{"compound": "Si: silicon with 3 B and 1 Ga added, and 3 Si removed, in charge state −1, structure c4662f", "method": "PBEsol", "E_rel (start = 0) [eV]": 0.82}
{"compound": "HfO2: monoclinic HfO2 with 1 F, 1 La and 1 O added, and 1 Hf removed, in charge state −2, structure fd544d", "method": "PBEsol", "E_rel (start = 0) [eV]": 0.10}